{"compound": "rhombohedral Br1 O3 Rb1", "space_group": "R3m", "system": "-0.5% biaxial strain in the (0001) plane", "method": "BLYP", "remark": "doubtful: it relaxed to a cell whose proportions differ from the given one's by over 8%", "elastic strain energy [meV atom⁻¹]": 0.107, "average in-plane normal stress (+ tensile, − compressive) [GPa]": -0.174}
{"compound": "zinc-blende CdTe", "system": "+2.4% biaxial strain in the (001) plane", "method": "Stillinger-Weber (force field)", "elastic strain energy [meV atom⁻¹]": 7.333, "average in-plane normal stress (+ tensile, − compressive) [GPa]": 1.409}
{"compound": "InAlN2", "space_group": "P3m1", "system": "+1.6% biaxial strain in the (0001) plane, other dimensions held", "method": "DFT (PBEsol)", "elastic strain energy [meV atom⁻¹]": 7.292, "average in-plane normal stress (+ tensile, − compressive) [GPa]": 5.555}
{"compound": "tetragonal Pb2 S2 Se1 Sn1", "space_group": "I4/mmm", "system": "-0.75% biaxial strain in the (001) plane", "method": "SCAN", "elastic strain energy [meV atom⁻¹]": 1.679, "average in-plane normal stress (+ tensile, − compressive) [GPa]": -1.159}
{"compound": "tetragonal Br2 Cs1 F1", "space_group": "P4/mmm", "system": "+3% biaxial strain in the (001) plane, other dimensions held", "method": "PET-OMAD-S (machine-learned potential)", "elastic strain energy [meV atom⁻¹]": 5.271, "average in-plane normal stress (+ tensile, − compressive) [GPa]": 0.795}
{"compound": "hcp Zn", "space_group": "P63/mmc", "system": "+2.4% uniaxial strain along [11-20]", "method": "DFT (r2SCAN)", "remark": "doubtful: the k-mesh, or the interpolation on it, may be too coarse", "elastic strain energy [meV atom⁻¹]": 4.420, "uniaxial stress (+ tensile, − compressive) [GPa]": 3.767}
{"compound": "tetragonal ordered TiPtGe0.5Si0.5", "space_group": "P-4m2", "system": "+2.25% shear strain between [001] and [110]", "method": "DFT (PBEsol)", "elastic strain energy [meV atom⁻¹]": 2.423, "stress in shear [GPa]": 2.050}
{"compound": "rock-salt SrS", "space_group": "Fm-3m", "system": "+3.6% biaxial strain in the (001) plane, other dimensions held", "method": "PET-MAD-S 1.6 (machine-learned potential)", "elastic strain energy [meV atom⁻¹]": 27.62, "average in-plane normal stress (+ tensile, − compressive) [GPa]": 4.027}
{"compound": "In", "space_group": "I4/mmm", "system": "+0.5% biaxial strain in the (110) plane", "method": "PBE+D4", "remark": "doubtful", "elastic strain energy [meV atom⁻¹]": 0.349}
{"compound": "delafossite CuAlO2", "space_group": "R-3m", "system": "+1.5% uniaxial strain along [11-20], other dimensions held", "method": "PET-OMAD-S (machine-learned potential)", "elastic strain energy [meV atom⁻¹]": 1.949, "uniaxial stress (+ tensile, − compressive) [GPa]": 4.129}
{"compound": "2H-SiC", "space_group": "P6_3mc", "system": "+1.6% biaxial strain in the (11-20) plane", "method": "GFN1-xTB (tight binding)", "elastic strain energy [meV atom⁻¹]": 8.120, "average in-plane normal stress (+ tensile, − compressive) [GPa]": 7.067}
{"compound": "hcp Cd", "space_group": "P6_3/mmc", "system": "+1.6% uniaxial strain along [0001]", "method": "DFT (PBEsol)", "remark": "doubtful: the k-mesh, or the interpolation on it, may be too coarse", "elastic strain energy [meV atom⁻¹]": 1.386, "uniaxial stress (+ tensile, − compressive) [GPa]": 1.335}
{"compound": "RuO2", "space_group": "P42/mnm", "system": "+1% uniaxial strain along [110]", "method": "GFN1-xTB (tight binding)", "elastic strain energy [meV atom⁻¹]": 0.933, "uniaxial stress (+ tensile, − compressive) [GPa]": 2.055}
{"compound": "MgGeN2", "space_group": "P3m1", "system": "+1.5% biaxial strain in the (0001) plane, other dimensions held", "method": "SevenNet-l3i5 (machine-learned potential)", "elastic strain energy [meV atom⁻¹]": 5.808, "average in-plane normal stress (+ tensile, − compressive) [GPa]": 4.863}
{"compound": "cubic perovskite CsCdF3", "system": "+2% biaxial strain in the (001) plane", "method": "PET-OMat-S (machine-learned potential)", "elastic strain energy [meV atom⁻¹]": 4.485, "average in-plane normal stress (+ tensile, − compressive) [GPa]": 1.807}
{"compound": "trigonal Al2 Ga1 P2 Sb1", "space_group": "P3m1", "system": "+3% uniaxial strain along [0001], other dimensions held", "method": "PET-OMat-S (machine-learned potential)", "elastic strain energy [meV atom⁻¹]": 8.698, "uniaxial stress (+ tensile, − compressive) [GPa]": 3.822}